At the r²SCAN+rVV10//rev-vdW-DF2 level, the reaction CCHCHCO* → CHCHC* + CO* on Ru(10-11) (remark: not checked against measurements) shows a reaction energy for separately adsorbed reactants and products of -0.46 eV.
According to rev-vdW-DF2//r²SCAN+rVV10, the etch step *MoCl2 + *Cl → MoCl3(g) (the Mo is an adatom, and takes Cl from the terrace) on (110) surface of molybdenum carrying 0.9 Cl per nm² on the terrace (1.12 nm² cell) (remark: not checked against measurements; other bonds change too) has an E_rxn to the adsorbed product state of 0.62 eV.
According to rev-vdW-DF2//r²SCAN+rVV10, the reaction [C2H5O]* + MoCl5 → Cl* + [C2H5O]MoCl4 at a full inhibitor layer of ethanol (bound by EtOH → C2H5O* + ½ H2; 6.7 per nm²), less one molecule per cell, on bare TiN(100) (1.78 nm² cell) (remark: not checked against measurements) has a ΔEr for non-interacting reactants going to non-interacting products of -0.22 eV.
According to optB88-vdW//r²SCAN+rVV10, the reaction O-[C4H12NSi]* + HfCp2Me2 → O-Hf(C5H5)2Me* + [C4H12NSi]Me (HfCp2Me2 = bis(cyclopentadienyl)dimethylhafnium) at a full inhibitor layer of bis(dimethylamino)dimethylsilane (bound by SiMe2(NMe2)2 + H* → SiC4H12N* + C2H7N; 2.1 per nm²) on amorphous SiO₂ film surface with an areal OH density of 4.1/nm² (1.45 nm² cell) (remark: not checked against measurements; one patch of a glass that a learned potential made; the slab has a lower form) has a ΔE_rxn (separated reactants → adsorbed products) of -1.22 eV and a ΔEr for non-interacting reactants going to non-interacting products of -0.39 eV.
According to r²SCAN+rVV10//rev-vdW-DF2, *RhCl(PF₃)₂ + *H → *Rh(PF₃)₂ + *HCl on the mixed Al/Rh-terminated RhAl(110) surface (remark: this method puts whole depositions too far uphill) has a reaction energy for separately adsorbed reactants and products of 0.85 eV.
According to optB88-vdW//r²SCAN+rVV10, the reaction HfCp2Me2 → Hf(C5H5)2Me* + Me* (HfCp2Me2 = bis(cyclopentadienyl)dimethylhafnium) at a full inhibitor layer of ethanol (bound by EtOH → C2H5O* + ½ H2; 6.7 per nm²) on clean (110) facet of W (1.48 nm² cell) (remark: not checked against measurements; a product has no bond to the surface, and might desorb; the inhibitors move aside, over an unknown barrier) has a ΔE_rxn (separated reactants → adsorbed products) of 0.93 eV.
At the rev-vdW-DF2//r²SCAN+rVV10 level, the ligand transfer O* + SOCl2 → O-SOCl* + Cl*, which hands Cl to a top Mg atom (originally bonded to 5 O) on bare MgO(100) (1.41 nm² cell) (remark: not checked against measurements; the ligand ends on another atom) shows an energy of reaction, separated reactants to product of -0.77 eV.
At the HSE06-D3(BJ)//r²SCAN+rVV10 with a CCSD(T) cluster correction level, the reaction AsH2* + H* → AsH* + H2(g) (elimination from an adsorbed fragment; the group's H leaves with the other site's H, and its As atom bonds to that site) at two neighbouring atoms of a step's edge (Si-AsH2 and Si-H) on stepped silicon (001)-(2×1) surface, nonrebonded SB edge structure, all other surface sites capped by H (4.73 nm² cell) (remark: not checked against measurements) shows an overall reaction energy, products separated of 0.95 eV, a reaction energy ΔE before by-product desorption, products adsorbed of 0.89 eV and an energy needed to release the adsorbed product into the gas phase of 0.07 eV.
At the r²SCAN+rVV10//rev-vdW-DF2 level, SiF₃N(CH₃)₂* ⟶ SiF₂N(CH₃)₂* + F* at the Ni-terminated (100) facet of δ-phase Ni₂Si (lattice constants b < a < c) (remark: not checked against measurements) shows a reaction energy for separately adsorbed reactants and products of -0.05 eV.
According to HSE06-D3(BJ)//r²SCAN+rVV10, the reaction O-H* + Hf(MeCp)2Me2 → O-Hf(MeCp)Me2* + MeCpH (Hf(MeCp)2Me2 = dimethylbis(methylcyclopentadienyl)hafnium) at a full inhibitor layer of butanethiol (bound by BuSH + OH* → C4H9S* + H2O; 3.3 per nm²), less one molecule per cell, on amorphous HfO₂ film surface with an areal OH density of 6.7/nm² (1.19 nm² cell) (remark: not checked against measurements; one patch of a glass that a learned potential made; the separated products may be too high) has a ΔEr for non-interacting reactants going to non-interacting products of -0.53 eV.
According to r²SCAN+rVV10//rev-vdW-DF2, the surface reaction MoCl₄* + H* → MoCl₃* + HCl* on the Si-terminated (112) surface of tetragonal MoSi₂ (remark: this method puts whole depositions too far uphill) has a reaction energy for separately adsorbed reactants and products of -0.23 eV.
At the RPBE//rev-vdW-DF2 level, the elementary step WOCl* + * → WCl* + O* on tetragonal WSi₂(112) with Si termination (remark: this method puts whole depositions too far uphill; the surface itself rearranges) shows a reaction energy for separately adsorbed reactants and products of 0.06 eV.
At the rev-vdW-DF2 level, the reaction Mo(NH)Br3* → MoNBr3* + H* on Mo/N-terminated β-Mo2N(001) (remark: this method puts whole depositions too far uphill; the program warned about an electronic state) shows a reaction energy for separately adsorbed reactants and products of -0.14 eV.
According to RPBE//r²SCAN+rVV10, the etch step *Al + *NH2 + HI(g) → *Al-I + NH3(g) (HI turning NH2 into NH3) on AlN(0001) with 3 NH₂ + 1 NH₃ per four top-layer Al atoms, one on each (1.00 nm² cell) (remark: not checked against measurements; other bonds change too; the polar slab has an unscreened field) has a ΣE(isolated products) − ΣE(isolated reactants) of 1.08 eV.
According to optB88-vdW//rev-vdW-DF2, dissociation of adsorbed SiHF into adsorbed SiF and an adsorbed H atom on Si-terminated MnP-type RhSi(011) (axes b < a < c) (remark: not checked against measurements) has a reaction energy for separately adsorbed reactants and products of 0.08 eV.
At the rev-vdW-DF2 level, the reaction Ni(CH3CH(CH3)NCHCNCH(CH3)CH3)(iPr-dad)* → Ni(iPr-dad)* + CH3CH(CH3)NCHCNCH(CH3)CH3* on Si-terminated NiSi2(111) (iPr-dad: 1,4-diisopropyl-1,4-diazabutadiene) (remark: this method puts whole depositions too far uphill) shows a reaction energy for separately adsorbed reactants and products of -0.61 eV.
At the RPBE//rev-vdW-DF2 level, the reaction Ti(CH2)* → Ti* + CH2* on Al-terminated γ-TiAl(110) (remark: this method puts whole depositions too far uphill) shows a reaction energy for separately adsorbed reactants and products of 0.38 eV.
According to rev-vdW-DF2, cyclo[C(CH)CHCHCHCH]* → CHCHCHCHCCH* on Si-terminated PtSi(011) (b < a < c) (remark: not checked against measurements) has a reaction energy for separately adsorbed reactants and products of 0.41 eV.
According to optB88-vdW//rev-vdW-DF2, surface decomposition of Al(CH₃)₂F* to Al(CH₃)₂* + F* on the Al termination of Al₃Ta(110) (remark: this method puts whole depositions too far uphill) has a reaction energy for separately adsorbed reactants and products of 0.63 eV.
According to RPBE//rev-vdW-DF2, the reaction Al(CH2CHCH2)(N(CH3)2)* → Al(N(CH3)2)* + CH2CHCH2* on Al/Ir-terminated IrAl(110) (remark: this method puts whole depositions too far uphill) has a reaction energy for separately adsorbed reactants and products of -0.71 eV.
At the r²SCAN+rVV10 level, the reaction GeH2(g) → GeH2* (addition to dangling bonds; the Ge atom bridges the two sites) at the two atoms of one dimer (bare Ge and bare Ge) on clean Si(001)-2×1 (2.36 nm² cell) (remark: not checked against measurements) shows a product energy referenced to the separated reactants of -2.65 eV.
According to RPBE//rev-vdW-DF2, the reaction Al(Me-amd)I* → Al(Me-amd)* + I* on Al/Co-terminated CoAl(110) (Me-amd: N,N'-dimethylacetamidinate) (remark: this method puts whole depositions too far uphill; a bond is so stretched that an adsorbate may be little more than its pieces) has a reaction energy for separately adsorbed reactants and products of -0.15 eV.
According to optB88-vdW//r²SCAN+rVV10, the reaction [C5H7O2]* + HfCl4 → Cl* + [C5H7O2]HfCl3* at a full inhibitor layer of acetylacetone (enol) (bound by Hacac → C5H7O2* + ½ H2; 2.7 per nm²), less one molecule per cell, on clean (0001) facet of Co (1.47 nm² cell) (remark: not checked against measurements) has a ΔE_rxn (separated reactants → adsorbed products) of -2.04 eV.
At the HSE06-D3(BJ)//r²SCAN+rVV10 level, the reaction [C4H9S]* + MoCl5 → Cl* + [C4H9S]MoCl4 at a full inhibitor layer of butanethiol (bound by BuSH + OH* → C4H9S* + H2O; 5.7 per nm²) on (0001) surface of wurtzite CoO bearing 5.7 bridging OH groups per square nanometre, representing cobalt native oxide (1.40 nm² cell) (remark: not checked against measurements; other bonds change too; the separated products may be too high) shows a ΔEr for non-interacting reactants going to non-interacting products of -0.41 eV.